{"compound": "ordered In₀.₇₅Al₀.₂₅As", "space_group": "R3m", "system": "neutral native As interstitial (Asᵢ), 48-atom simulation cell", "method": "HSE06", "remark": "doubtful: a missing or small moment may come from starting with too little spin, or none", "calculated gap between filled and empty levels [eV]": 0.000, "net spin moment of the cell [μB]": 0.000, "largest spin moment on one atom [μB]": 0.000}
{"compound": "ScTa4Fe5", "space_group": "P4/mmm", "system": "(110) surface, 8.6 Å film", "method": "r²SCAN", "remark": "doubtful", "work function [eV]": 4.54}
{"compound": "Ta₁₀W", "space_group": "C2/m", "method": "HSE12s", "calculated band gap [eV]": 0.00}
{"compound": "BPt₂Sr", "space_group": "P3₂12", "method": "r²SCAN", "lattice constant a [Å]": 5.662, "lattice constant c [Å]": 7.537}
{"compound": "Cu₂NiSc₃", "space_group": "Cmmm", "system": "neutral antisite Sc on the Cu sublattice (Sc_{Cu}), 24-atom simulation cell", "method": "r²SCAN", "mean outward shift of the defect site's first shell of neighbours [Å]": 0.149, "largest shift of a host atom [Å]": 0.232}
{"compound": "Ag₂IrZn₈", "space_group": "Immm", "system": "Pt incorporated on the Ag sublattice (Pt_{Ag}), substitution level 1/8", "method": "r²SCAN", "density of states within about 0.4 eV of the Fermi level [states/eV per atom]": 0.252}
{"compound": "NaBaScSi2O7", "space_group": "P21/m", "system": "N substituting for O (site 1 of 5), 1 in 14", "method": "r2SCAN+D3(BJ)-ATM", "net spin moment of the cell [μB]": 1, "largest spin moment on one atom [μB]": 0.587}
{"compound": "Pd₄RhZn₅", "space_group": "P4/mmm", "method": "r²SCAN", "volume [Å³/atom]": 13.8}